DFT results

Compound; Space group; Functional; Remark; Energy of mixing from Ca2MgSe3 and Sr2MgSe3 in the Immm structure [meV/atom]
SrCaMgSe3; No. 15; PET-OMat-S (machine-learned potential); doubtful: the cell and its end members may not have kept one structure; 6.906